We ran ωB97M-V/SMD//B3LYP-D4 on the aqueous cleavage of the Hf-O bond of HfF3-OSi(OH)3 (a cluster model of a silicate of Hf) by HF2⁻ (3 further explicit waters, etchant at 1 mol/L, a path on which the metal first binds the new group) (remark: this method missed its lab check; includes the metal's uptake of water; the metal may hold too few waters; forms with a further bridge, which can be much lower, were left out) and found that its electronic energy of the second transition state relative to the separated reactants (Hf-F forms and H transfer) is -160.6 kJ/mol, its electronic energy of the second intermediate relative to the separated reactants (with the bond whole and a new group other than water on the metal) is -209.8 kJ/mol and its electronic energy of the third transition state relative to the separated reactants (H transfer) is -208.5 kJ/mol.
When Si cluster model Si(SiH3)3-H undergoing Si-H oxidation by aqueous HO2⁻ (2 additional explicit water molecules, 1 M etchant, stepwise oxidation) is calculated with ωB97M-V/SMD//B3LYP-D4 (remark: this method missed its lab check; probably too high, as this functional overestimates saddles with a long O-O bond), the electronic energy of the second transition state relative to the separated reactants (H-O forms, Si-H breaks, O-O breaks and H transfer) is 44.2 kJ/mol.
When the aqueous cleavage of the Si-O bond of Si(C(CH3)3)(OH)2-OSiH3 (a cluster model of a low-k film or a silane's monolayer) by water (helped by H3PO4) (3 further explicit waters, etchant at 1 mol/L, associative path) is calculated with ωB97M-V/SMD//B3LYP-D4 (remark: this method missed its lab check; a structure keeps a stray imaginary mode), the electronic energy of the second transition state relative to the separated reactants (Si-O breaks and H transfer) is 40.3 kJ/mol.
When the aqueous cleavage of the Si-Cl bond of Si(SiH3)3-Cl (a cluster model of silicon after a halogen's etch) by HF (1 further explicit water, etchant at 1 mol/L, associative path) is calculated with ωB97M-V/SMD//B3LYP-D4 (remark: this method missed its lab check; no saddle was found, so a constrained structure stands in for it), the electronic energy of the second transition state relative to the separated reactants (Si-Cl breaks) is -16.2 kJ/mol.
When Zr–O bond cleavage by HCl in the zirconium silicate cluster model Zr(OH)3-OSi(OH)3 in aqueous solution (microsolvated by 3 additional H2O, c(preassociated etchant) = 1 mol/L, entering ligand first adds to the metal center) is calculated with ωB97M-V/SMD//B3LYP-D4 (remark: this method missed its lab check; includes the metal's uptake of water; the metal may hold too few waters; forms with a further bridge, which can be much lower, were left out), the electronic energy of the second transition state relative to the separated reactants (2 H transfers) is -103.3 kJ/mol.